First-principles data

## MoZnN2 (space group P6_3mc)
r2SCANh results
net magnetic moment μ: 0.0 Bohr magnetons per atom

## Ti3ZnO7 (space group Cc)
HSEsol results
net magnetic moment μ: 0.0 Bohr magnetons per atom

## Ta3LaSr2O11 (space group Pn-3)
PBE0 results
net magnetic moment μ: 0.0 Bohr magnetons per atom

## VNbO3F (space group Cc)
r2SCAN+U results
net magnetic moment μ: 0.0 Bohr magnetons per atom

## TaO(AsO4) (space group C2)
r2SCANh results
net magnetic moment μ: 0.0 Bohr magnetons per atom

## YLiS2 (space group R-3m)
r2SCAN results
net magnetic moment μ: 0.0 Bohr magnetons per atom

## FeOF (space group P-6m2)
r2SCAN+U results
net magnetic moment μ: 0.0 Bohr magnetons per atom

## AgBe3AlO5 (space group R-3m)
r2SCAN results
net magnetic moment μ: 0.0 Bohr magnetons per atom

## MoWZnO6 (space group P4_2nm)
r2SCAN results
net magnetic moment μ: 0.0 Bohr magnetons per atom

## BaSrSiO3CN2 (space group R3c)
r2SCAN results
net magnetic moment μ: 0.0 Bohr magnetons per atom

## FeLiNa3H6 (space group R-3c)
r2SCAN+rVV10 results
net magnetic moment μ: 0.0 Bohr magnetons per atom

## RhO2 (space group Pbcn)
r2SCAN+rVV10 results
net magnetic moment μ: 0.3 Bohr magnetons per atom

## chalcopyrite CuAlSe2 (space group I-42d)
HSE06 results
net magnetic moment μ: 0.0 Bohr magnetons per atom

## RuV2Si (space group Pma2)
r2SCAN results
net magnetic moment μ: 0.0 Bohr magnetons per atom

## Sc17CO6N10 (space group C2/m)
r2SCAN results
net magnetic moment μ: 0.0 Bohr magnetons per atom

## GaIn2ScCa2O8 (space group Cm)
HSE06 results
net magnetic moment μ: 0.0 Bohr magnetons per atom

## Fr2GeO3 (space group Cmce)
PBEsol results
net magnetic moment μ: 0.0 Bohr magnetons per atom

## K2CsP (space group P-3m1)
r2SCAN+rVV10 results
net magnetic moment μ: 0.0 Bohr magnetons per atom

## Zr4ScB6C2 (space group R-3m)
r2SCAN results
net magnetic moment μ: 0.0 Bohr magnetons per atom

## Au4AgI3Br2 (space group C222_1)
HSEsol results
net magnetic moment μ: 0.0 Bohr magnetons per atom

## La2NpO4S (space group P4/mmm)
r2SCAN+U results
remark: the magnetic order is undecided
net magnetic moment μ: 0.4 Bohr magnetons per atom

## InSbS (space group Pnma)
r2SCAN+rVV10 results
net magnetic moment μ: 0.0 Bohr magnetons per atom

## GdBa2SbO6 double perovskite
r2SCAN results
remark: the magnetic order is undecided
net magnetic moment μ: 0.7 Bohr magnetons per atom

## mitrofanovite Pt3Te4
r2SCAN+rVV10 results
net magnetic moment μ: 0.0 Bohr magnetons per atom